First-principles data

[LDA+SOC] RuPt [P4/nmm]: D(E) averaged from about 0.2 eV below to about 0.2 eV above E_F = 0.880 states/eV per atom
[DFT-LDA] Nb2CuGe [P4/mmm, tetragonal]: D(E) averaged from about 0.2 eV below to about 0.2 eV above E_F = 0.407 states/eV per atom, average v_F = 5.410 10⁵ m/s
[DFT-LDA] LaZnGaAl2 [Imm2, orthorhombic]: D(E) averaged from about 0.2 eV below to about 0.2 eV above E_F = 0.297 states/eV per atom
[GGA-PBEsol] BaMn2BiAs [I4mm, tetragonal] (remark: not the ground state): D(E) averaged from about 0.2 eV below to about 0.2 eV above E_F = 0.646 states/eV per atom, degree of spin polarisation around E_F = -21.36 %, Hill-averaged shear modulus G_H = 35.77 GPa, Young's modulus (Voigt–Reuss–Hill average) = 90.61 GPa, stiffness matrix element C11 = 107.2 GPa, stiffness matrix element C12 = 50.18 GPa
[MS-PBEl] V4WRu [Cmmm, orthorhombic], (001) plane strained biaxially by -3%, remaining dimensions unchanged: D(E) averaged from about 0.2 eV below to about 0.2 eV above E_F = 0.464 states/eV per atom
[LDA (VWN)] PdIrGe [P4/nmm, tetragonal]: D(E) averaged from about 0.2 eV below to about 0.2 eV above E_F = 0.668 states/eV per atom
[r²SCAN] AuLi3 [Pm-3m, cubic]: D(E) averaged from about 0.2 eV below to about 0.2 eV above E_F = 0.308 states/eV per atom
[r²SCAN] SbTeO [I4/mmm, tetragonal]: D(E) averaged from about 0.2 eV below to about 0.2 eV above E_F = 0.151 states/eV per atom
[r2SCAN+D3(BJ)-ATM+SOC] ScCu2Zn [Fm-3m, cubic], using the ScAu2Zn cell parameters: D(E) averaged from about 0.2 eV below to about 0.2 eV above E_F = 0.640 states/eV per atom, average v_F = 5.107 10⁵ m/s
[optB88-vdW] Al3Co2 [P-3m1, trigonal]: D(E) averaged from about 0.2 eV below to about 0.2 eV above E_F = 0.801 states/eV per atom, Hill-averaged shear modulus G_H = 77.56 GPa, Young's modulus (Voigt–Reuss–Hill average) = 196.4 GPa, stiffness matrix element C11 = 240.4 GPa, stiffness matrix element C12 = 98.35 GPa, stiffness matrix element C13 = 74.11 GPa
[HSE06+D3(BJ)] Hf2TiSe4Te2 [P3m1, trigonal], applied [11-20]–[0001] shear of +4.5%: D(E) averaged from about 0.2 eV below to about 0.2 eV above E_F = 0.161 states/eV per atom, strain energy E_s = 3.203 meV/atom, shearing stress = 0.945 GPa
[GGA-PBEsol] ZrMo2CN2 [Imm2, orthorhombic]: D(E) averaged from about 0.2 eV below to about 0.2 eV above E_F = 0.402 states/eV per atom, polarization-averaged intraband plasma energy = 5.128 eV, ρ × λ (directional average) = 10.56 10⁻¹⁶ Ω m²
[GGA-PBEsol] CdSe [Fm-3m, cubic], -1% (001) biaxial strain: D(E) averaged from about 0.2 eV below to about 0.2 eV above E_F = 0.293 states/eV per atom, average v_F = 4.230 10⁵ m/s, polarization-averaged intraband plasma energy = 2.185 eV, in-plane Drude plasma frequency = 2.358 eV, bare c-axis plasma frequency ω_p,c = 1.791 eV, ρ × λ (directional average) = 49.70 10⁻¹⁶ Ω m²
[HSE] Hf2GaSb3 [P-4m2, tetragonal]: D(E) averaged from about 0.2 eV below to about 0.2 eV above E_F = 0.292 states/eV per atom
[HISS] TiTa2N [P4/nmm, tetragonal], using the TiV2N cell parameters: D(E) averaged from about 0.2 eV below to about 0.2 eV above E_F = 0.360 states/eV per atom
[optB86b-vdW] La2Rh4NiPdB2 [I4/mmm, tetragonal]: D(E) averaged from about 0.2 eV below to about 0.2 eV above E_F = 0.181 states/eV per atom
[GGA-PBEsol] AuSO4 [I-4, tetragonal]: D(E) averaged from about 0.2 eV below to about 0.2 eV above E_F = 0.682 states/eV per atom
[HSE] IrCu2Ga [P4/mmm, tetragonal]: D(E) averaged from about 0.2 eV below to about 0.2 eV above E_F = 0.184 states/eV per atom, average v_F = 8.958 10⁵ m/s, Hill-averaged shear modulus G_H = 79.68 GPa, Young's modulus (Voigt–Reuss–Hill average) = 209.3 GPa, stiffness matrix element C11 = 265.2 GPa, stiffness matrix element C12 = 184.1 GPa
[DFT-LDA] LaAuZnGa2 [I-4m2, tetragonal]: D(E) averaged from about 0.2 eV below to about 0.2 eV above E_F = 0.362 states/eV per atom
[r2SCAN+SOC] LaRhP [I41md, tetragonal]: D(E) averaged from about 0.2 eV below to about 0.2 eV above E_F = 0.526 states/eV per atom
[GGA-PBEsol] YInSe2 [R-3m], on the lattice of ScInSe2: D(E) averaged from about 0.2 eV below to about 0.2 eV above E_F = 0.092 states/eV per atom
[SCAN+rVV10] SrMg2SnSi [I4mm, tetragonal] (remark: doubtful): D(E) averaged from about 0.2 eV below to about 0.2 eV above E_F = 0.313 states/eV per atom
[GGA-PBEsol] In2Au2Pd [P-3m1, trigonal]: D(E) averaged from about 0.2 eV below to about 0.2 eV above E_F = 0.368 states/eV per atom, polarization-averaged intraband plasma energy = 7.402 eV, in-plane Drude plasma frequency = 7.298 eV, bare c-axis plasma frequency ω_p,c = 7.604 eV, ρ × λ (directional average) = 9.787 10⁻¹⁶ Ω m², ρλ perpendicular to the c-axis = 9.759 10⁻¹⁶ Ω m²
[DFT-LDA] TiW [Cmmm]: D(E) averaged from about 0.2 eV below to about 0.2 eV above E_F = 1.309 states/eV per atom, average v_F = 4.327 10⁵ m/s, polarization-averaged intraband plasma energy = 7.292 eV, ρ × λ (directional average) = 4.887 10⁻¹⁶ Ω m²
[HSE12s] HfMnAu4 [P4/mmm, tetragonal]: D(E) averaged from about 0.2 eV below to about 0.2 eV above E_F = 0.273 states/eV per atom, degree of spin polarisation around E_F = 13.47 %, Hill-averaged shear modulus G_H = 43.21 GPa, Young's modulus (Voigt–Reuss–Hill average) = 117.3 GPa, stiffness matrix element C11 = 158.0 GPa, stiffness matrix element C12 = 141.2 GPa
[GGA-PBEsol] CoMn3Ni4 [P4/mmm, tetragonal], under uniaxial strain of +2.4% in the [110] direction, other dimensions fixed (remark: not the ground state): D(E) averaged from about 0.2 eV below to about 0.2 eV above E_F = 1.332 states/eV per atom, degree of spin polarisation around E_F = 14.79 %, largest atomic spin magnetic moment = 1.803 μB, strain energy E_s = 5.722 meV/atom, uniaxial normal stress (compression negative) = 6.832 GPa
[r2SCAN+SOC] MoPd2 [R-3m, rhombohedral]: D(E) averaged from about 0.2 eV below to about 0.2 eV above E_F = 0.985 states/eV per atom, average v_F = 4.328 10⁵ m/s
[TASK] Au5Sn [R32], +1.5% uniaxial strain along [0001]: D(E) averaged from about 0.2 eV below to about 0.2 eV above E_F = 0.249 states/eV per atom
[r²SCAN] Mn2GeSe4 [Cmmm, orthorhombic] (remark: not the ground state): D(E) averaged from about 0.2 eV below to about 0.2 eV above E_F = 0.204 states/eV per atom, largest atomic spin magnetic moment = 4.365 μB
[HISS] ScNb2Al [P4/mmm, tetragonal] (remark: doubtful: the average over energy may be far from the value at the Fermi level itself, and can even change the other way): D(E) averaged from about 0.2 eV below to about 0.2 eV above E_F = 0.483 states/eV per atom
[GGA-PBEsol] Mo2RhIr [Pmmm, orthorhombic] (remark: doubtful): D(E) averaged from about 0.2 eV below to about 0.2 eV above E_F = 0.494 states/eV per atom
[DFT-LDA] Sr3InO [Pm-3m, cubic]: D(E) averaged from about 0.2 eV below to about 0.2 eV above E_F = 1.002 states/eV per atom